DFT results

According to HSE06, a sheet of Sc2Ge2Se5 (space group #164) (2 layers thick) has an electron affinity of 5.0 eV.